Computed values

Within HSE06 on r2SCAN geometries, an H atom (neighbours Zn at 1.61 Å (which has 3 O), Zn at 1.75 Å (4 O); nearest O at 2.53 and 2.53 Å) at an O vacancy holding one H (charge 0; as H on metal; the missing O was bonded to 1 Ga and 2 Zn; nearest metals Zn at 1.4 Å, Zn at 2.0 Å, Ga at 2.6 Å, Ga at 3.2 Å and Zn at 3.5 Å) in gallium zinc oxide (amorphous, 1 Ga per 2 Zn) (remark: not checked against measurements; a learned potential made the glass; this form is never the stable one in HSE06) is found to have a ¹H a_iso of 8.2 MHz, a ¹H hyperfine coupling tensor principal component (smallest in magnitude) of 6.9 MHz, a principal value of A(¹H) with the second-largest magnitude of 7.4 MHz and a ¹H hyperfine coupling tensor principal component (largest in magnitude) of 10.3 MHz.
A vacancy–hafnium defect pair (VGa–HfIn) in monoclinic InGaZnO4 in P2/m (cations ordered, energetically most favourable configuration at each charge) was studied in HSEsol (remark: the supercell may bias an open shell's anisotropy; not checked against measurements), where its dΔE_f/dε for (001) in-plane biaxial strain (positive in tension), q = -1, ε_F = 0 at the VBM equals -142 meV/% and its strain sensitivity of the charged-state formation energy at the VBM, q = -1, uniaxial tensile stress along [100], signed per unit tensile strain equals -19 meV/%.